Q: What does RPBE//rev-vdW-DF2 give for CH2CHO adsorbed on Mo(110) (remark: the same calculation in rev-vdW-DF2 missed its lab check)?
A: The formation energy relative to CH4(g), H2O(g) and H2(g) is 1.81 eV.

Q: What does optB88-vdW//rev-vdW-DF2 give for cyclic surface species [C(C(CH)(CH2))CCHC(CH2)CHCH] on Ru(10-15) (remark: the same calculation in rev-vdW-DF2 missed its lab check)?
A: The formation energy (reference species: CH4(g), H2(g)) is 7.51 eV.